Calculated properties

According to r²SCAN+rVV10, a single aluminum atom on the (100) face of rhodium (remark: this method missed its lab check on barriers; the program warned about an electronic state) has a hopping diffusion barrier in the easiest direction of 1.031 eV and a barrier for exchange with a surface atom of 1.315 eV.
According to r²SCAN+rVV10, a single W adatom on Cu(100) with Pd in a quarter of its top layer (remark: not checked against measurements; functionals disagree on its spin; the added element's arrangement is assumed) has a hopping diffusion barrier in the easiest direction of 0.730 eV and a barrier for exchange with a surface atom of 0.406 eV.
At the PBEsol level, the Si adatom on single-layer 1T-ZrS$_{2}$ (remark: the same calculation in r2SCAN+rVV10 missed its lab check on barriers) shows a hopping diffusion barrier in the easiest direction of 0.603 eV.
At the r²SCAN+rVV10 level, a lone Cr adatom on F/Si(111) with every first-layer Si atom bearing one F (remark: this method missed its lab check on barriers; an idealized termination) shows a hopping diffusion barrier in the easiest direction of 0.128 eV.
According to r²SCAN+rVV10, a single Cu adatom on Pt(111) under 3% of biaxial compression (remark: not checked against measurements; the program warned about an electronic state) has a hopping diffusion barrier in the easiest direction of 0.159 eV.
At the PBEsol level, a single magnesium atom on the (100) face of iridium (remark: the same calculation in r2SCAN+rVV10 missed its lab check on barriers) shows a hopping diffusion barrier in the easiest direction of 0.630 eV.
According to r²SCAN+rVV10, a single tin adatom on the clean (001) face of tetragonal W$_{2}$N isostructural with β-Mo$_{2}$N (remark: this method missed its lab check on barriers; the slab's magnetism may be an artefact; the surface is metastable, as it has a lower form) has a hopping diffusion barrier in the easiest direction of 1.314 eV.
At the r²SCAN+rVV10 level, an isolated nickel adatom on the (110) surface of tantalum subjected to 1.5% tensile biaxial strain (remark: not checked against measurements) shows a hopping diffusion barrier in the easiest direction of 0.515 eV.